When Mn3NbTi2 (space group P4/mmm) is calculated with BEEF-vdW, the V/N is 13.6 Å³/atom.
We ran WC on the (110) surface of V8AlGe2 (space group C2/m) (7.9 Å film) and found that its density of states N(E) averaged over approximately E_F ± 0.2 eV is 1.122 states/eV per atom.
We ran PET-OMat-S (machine-learned potential) on Sn2Mn2Cu (space group Pmma) and found that its isotropic shear modulus μ (Hill approximation) is 29.24 GPa, its E_VRH is 77.77 GPa and its ν (Hill average) is 0.330.
We ran rVV10 on As substituting for S (site 1 of 2) in ZrS2 (space group P63mc) (1 in 16) and found that its substitution energy is 2.76 eV.
When the (010) surface plane of CdLiRbS2 (space group C2/m) (4.2 Å thick) is calculated with PBEsol, the electron affinity (EA) is 2.43 eV.
When Sb_Te (site 4 of 6) in HgCd6SeTe6 (space group R3m) (site fraction 1/18) is calculated with PBEsol, the substitution energy is 1.05 eV.
When the (101) surface plane of Au4MnHf (space group P4/mmm) (9.6 Å thick) is calculated with HSE06, the work function Φ is 4.70 eV.
We ran r2SCAN on V_Si^× (14-fold site) in MoHfSi4 (space group P4/mmm) (simulation box of 24 atoms) and found that its average outward displacement of the defect's nearest neighbors is -0.017 angstrom and its maximum change in position of a host atom is 0.163 angstrom.
We ran PBEsol on the (100) surface of HoVO4 (space group I41/amd) (3.6 Å film) and found that its highest spin moment of any atom is 3.851 μB.
We ran HLE16 on a neutral Ge vacancy (site 2 of 3) in Sn3Si4Ge7 (space group R3) (28-atom cell) (remark: doubtful: the moment doesn't fit the electron count, so bands are partly filled on this k-mesh) and found that its M_tot per cell is 0.897 μB and its highest spin moment of any atom is 0.330 μB.
When V_Ni^× (site 3 of 3) in Ni5Pt3Fe4 (space group Pm) (pure-element reservoirs, 24-atom supercell) is calculated with r2SCAN (remark: doubtful: it includes the strain energy of another functional's geometry), the E_form is 1.36 eV.
When Nb_Bi in monoclinic TaBiBa2O6 (site fraction 1/4) is calculated with PBE0, the theoretical gap between the highest occupied and lowest unoccupied levels is 2.010 eV, the M_tot per cell is 2 μB and the highest spin moment of any atom is 1.396 μB.
We ran DD-r2SCANH on Al2B5N7 (space group C2) and found that its theoretical maximum gap around the Fermi energy is 5.846 eV and its theoretical gap between the highest occupied and lowest unoccupied levels is 5.846 eV.
When Ga substituting for Al in Pt3Al (space group P4/mbm) (1 in 8) is calculated with r2SCAN+SOC (remark: doubtful: it includes the strain energy of another functional's geometry), the substitution energy is 1.02 eV.
We ran PBEsol on the (100) surface plane of SnRuCa (space group P4/nmm) (6.8 Å thick) and found that its density of states N(E) averaged over approximately E_F ± 0.2 eV is 0.710 states/eV per atom.
When a neutral Cu vacancy in Pt2CuZn (space group R-3m) (36-atom cell) is calculated with r2SCAN+SOC, the density of states N(E) averaged over approximately E_F ± 0.4 eV is 0.469 states/eV per atom.
When the (001) surface plane of Ir4In2EuGe4 (space group I-42m) (8.7 Å thick) is calculated with r2SCAN, the net magnetization is 0.65 μB/atom.
When Na4H8InBO8Cl2 (space group P-4m2) is calculated with SevenNet-l3i5 (machine-learned potential), the isotropic shear modulus μ (Hill approximation) is 16.15 GPa, the E_VRH is 41.61 GPa, the maximum phonon frequency at Γ (simulation cell) is 3573 1/cm, the energy relative to the composition-weighted average of Na2H4BO4Cl and Na2H4InO4Cl in their P4/nmm forms is 0.978 meV atom⁻¹, the ν (Hill average) is 0.288 and the aggregate compressional wave velocity V_P is 4.740 km/s.
We ran TPSS on the (010) surface plane of IrSb2 (space group P2_1/c) (9.8 Å thick) and found that its work function Φ is 4.68 eV.
We ran PET-OMAD-S (machine-learned potential) on TaNb2Si2 (space group P4/mbm) and found that its B_0 is 183 GPa.
When Ge_Rh^× in RhCaGe2 (space group C2/m) (pure-element reservoirs, 32-atom supercell) is calculated with PET-OMAD-S (machine-learned potential), the E_form is 1.16 eV.
When V_Ga^× (site 1 of 3) in Al3Ga3P4As2 (space group P3m1) (simulation box of 48 atoms) is calculated with PBEsol (remark: doubtful: the moment doesn't fit the electron count, so bands are partly filled on this k-mesh), the M_tot per cell is 0.778 μB and the highest spin moment of any atom is 0.225 μB.
We ran r2SCAN+rVV10 on In_Zn in GaZnCu2Te4 (space group I-42m) (site fraction 1/4) and found that its substitution energy is -0.20 eV.
We ran HSE12 on the (110) surface of Ca3Pd2Au (space group P4/mmm) (4.9 Å film) and found that its theoretical band gap is 0.00 eV.